DFT results

Ti$_{5}$Li$_{11}$O$_{16}$ (space group P$\bar{1}$, No. 2) by r2SCAN → calculated band gap 3.23 eV
Li3AlO3 (space group C2221) by G₀W₀@r2SCAN → calculated least direct gap by G0W0 with spin-orbit coupling 8.42 eV, calculated excess of the least direct gap over the band gap by G0W0 with spin-orbit coupling 0.12 eV
Mg3ZnTe4 (space group P-43m) by HSE06 → calculated band gap 2.82 eV
Cs$_{9}$PTe$_{3}$ (space group Pm$\bar{3}$m, No. 221) by r2SCAN+rVV10 → shear modulus 5 GPa, Young's modulus 14 GPa
Bi$_{4}$Sr$_{3}$Sb$_{2}$O$_{18}$ (space group P321, No. 150) by an optimally tuned hybrid with spin-orbit coupling → calculated band gap 3.71 eV
Y$_{3}$Ge$_{4}$ (space group Cmcm, No. 63) by r2SCAN+rVV10 → bulk modulus 83 GPa
Cd$_{4}$HgTeSe$_{4}$ (space group I$\bar{4}$, No. 82) by HSE06 → calculated band gap 1.13 eV
Mo$_{3}$W$_{4}$As$_{14}$Te$_{14}$ (space group P3, No. 143) by optB86b-vdW → calculated band gap 0.70 eV
Ga$_{3}$BeMg$_{2}$LiTe$_{8}$ (space group P$\bar{4}$, No. 81) by derived from HSE06, and from the study of doping limits (r2SCAN, against HSE06's band edges) → span between the two doping limits 0.61 eV
pyrite-type ZnS$_{2}$, H$_\text{i}$ center by the study of a defect (r2SCAN, against HSE06's band edges) → defect's formation energy in mid-gap, under the growth that favours it 1.17 eV
TiHf$_{2}$MgN$_{4}$ (space group P3$_{1}$21, No. 152) by r2SCAN → net magnetic moment 0.00 μB per atom
RhRuGe$_{3}$ (space group P$\bar{4}$c2, No. 116) by r2SCAN → net magnetic moment 0.00 μB per atom